diamond cubic Si (Fd-3m), Re on Si's site, net spin 1 μB at charge 0 and 0 μB at charge -1
functional: HISS + one-dimensional multiphonon theory with HSE06 coupling
remark: other routes probably dominate; such values missed their lab check badly, and real capture can be far faster
σn (direct multiphonon, 300 K, q = 0): 3.5e-24 cm²

beta-gallium(III) oxide, point defect Cr_{Ga}, Ga site with 4 O ligands, mean bond length 1.84 Å, net spin moment 1 μB when the charge is +2 and 2 μB when it is +1, metastable geometry at charge +1
functional: DD-r²SCAN + one-dimensional multiphonon theory with HSE06 coupling
remark: the host also self-traps holes; from an extrapolated curve; the repulsion is overstated; such values missed their lab check badly, and real capture can be far faster
direct MPE hole capture cross section at room temperature (initial charge +1): 3.4e-21 cm²

monoclinic InGaZnO4 (IGZO) (P2/m), point defect Mn_{Ga}, ordered cations, spin moment of 2 μB in the +2 charge state and 3 μB in the +1 charge state
functional: r²SCAN + one-dimensional multiphonon theory with HSE06 coupling
remark: one charge would lose its carrier to a band; other routes probably dominate; such values missed their lab check badly, and real capture can be far faster
σn (direct multiphonon, 300 K, q = +2): 6.5e-20 cm²

α-quartz silica, point defect Ir_{i}, total magnetic moment 0 μB for q = -1 and 1 μB for q = -2, metastable configuration at q = -1
functional: r²SCAN + one-dimensional multiphonon theory with HSE06 coupling
remark: the repulsion is overstated; such values missed their lab check badly, and real capture can be far faster
σn (direct multiphonon, 300 K, q = -1): 3.9e-19 cm²

4H-SiC (P63mc), interstitial Co, net spin 2 μB at charge +1 and 1 μB at charge 0, in a metastable form at charge +1
functional: HISS + one-dimensional multiphonon theory with HSE06 coupling
remark: one charge is never the lowest (negative U); other routes probably dominate; such values missed their lab check badly, and real capture can be far faster
σn (direct multiphonon, 300 K, q = +1): 1.6e-21 cm²

β-silicon nitride (P63/m), point defect Bi_{Si}, net magnetization 1 μB (q = -2), 0 μB (q = -3)
functional: r²SCAN + one-dimensional multiphonon theory with HSE06 coupling
remark: it has rearranged away from the named sites; one vibration describes it poorly; the repulsion is overstated; depends on where the coupling is taken; such values missed their lab check badly, and real capture can be far faster
σn (direct multiphonon, 300 K, q = -2): 4.5e-21 cm²

wurtzite GaN (P63mc), Cd on Ga's site next to a vacancy of N, net spin 1 μB at charge +1 and 0 μB at charge 0
functional: r²SCAN + one-dimensional multiphonon theory with HSE06 coupling
remark: one charge is never the lowest (negative U); other routes probably dominate; such values missed their lab check badly, and real capture can be far faster
σn (direct multiphonon, 300 K, q = +1): 6.8e-21 cm²

corundum (aluminum oxide), point defect Au_{i}, net magnetization 1 μB (q = +2), 0 μB (q = +1)
functional: HSE06 + one-dimensional multiphonon theory
remark: the same atoms are lower as another defect; it has rearranged away from the named sites; from an extrapolated curve; such values missed their lab check badly, and real capture can be far faster
direct MPE hole capture cross section at room temperature (initial charge +1): 1.4e-23 cm²
direct MPE hole capture cross section at 450 K (initial charge +1): 1.2e-22 cm²
direct multiphonon hole capture coefficient at room temperature for the defect in charge state +1: 1.1e-16 cm³/s
activation energy of the hole capture cross section near 300 K for charge state +1: 0.13 eV

monoclinic hafnia, point defect Ir_{i}, net magnetization 0 μB (q = +3), 1 μB (q = +2)
functional: DD-r²SCAN + one-dimensional multiphonon theory with HSE06 coupling
remark: a lower electronic state was found; from an extrapolated curve; other routes probably dominate; such values missed their lab check badly, and real capture can be far faster
σn (direct multiphonon, 300 K, q = +3): 3.3e-22 cm²

hafnon (hafnium silicate), point defect V_{Hf}, net magnetization 1 μB (q = +1), 0 μB (q = 0)
functional: r²SCAN + one-dimensional multiphonon theory with HSE06 coupling
remark: from an extrapolated curve; near or past the s-wave limit, so it only shows fast capture; such values missed their lab check badly, and real capture can be far faster
direct MPE hole capture cross section at room temperature (initial charge 0): 1.7e-15 cm²

monoclinic zirconium dioxide, point defect Os_{Zr}, total magnetic moment 1 μB for q = -3 and 0 μB for q = -4, metastable configuration at q = -3
functional: HISS + one-dimensional multiphonon theory with HSE06 coupling
remark: one charge is never the lowest (negative U); the repulsion is overstated; such values missed their lab check badly, and real capture can be far faster
σn (direct multiphonon, 300 K, q = -3): 5.1e-20 cm²

wurtzite AlN (P63mc), vacancy of Al, net spin 2 μB at charge -1 and 1 μB at charge -2
functional: HISS + one-dimensional multiphonon theory with HSE06 coupling
remark: from an extrapolated curve; other routes probably dominate; such values missed their lab check badly, and real capture can be far faster
direct MPE hole capture cross section at room temperature (initial charge -2): 5.2e-22 cm²

zinc-blende SiGe (F-43m), vacancy of Si, an ordered alloy, net spin 3 μB at charge -1 and 2 μB at charge -2
functional: HSE06 + one-dimensional multiphonon theory
remark: the spin is unsure; such values missed their lab check badly, and real capture can be far faster
σn (direct multiphonon, 300 K, q = -1): 3.3e-17 cm²
σn (direct multiphonon, 150 K, q = -1): 2e-18 cm²
σn (direct multiphonon, 450 K, q = -1): 1.2e-16 cm²
direct multiphonon electron capture coefficient at room temperature for the defect in charge state -1: 6.7e-10 cm³/s
activation energy of the electron capture cross-section near 300 K, charge state -1: 0.09 eV

CuAu-I ordered In0.5Ga0.5As, point defect Pt_{Ga}, net magnetization 1 μB (q = 0), 0 μB (q = -1)
functional: HSE06 + one-dimensional multiphonon theory
remark: other routes probably dominate; such values missed their lab check badly, and real capture can be far faster
σn (direct multiphonon, 300 K, q = 0): 5.2e-21 cm²
σn (direct multiphonon, 150 K, q = 0): 1e-20 cm²
σn (direct multiphonon, 450 K, q = 0): 3.5e-21 cm²
direct multiphonon electron capture coefficient at room temperature for the defect in charge state 0: 3.1e-13 cm³/s
activation energy of the electron capture cross-section near 300 K, charge state 0: -0.02 eV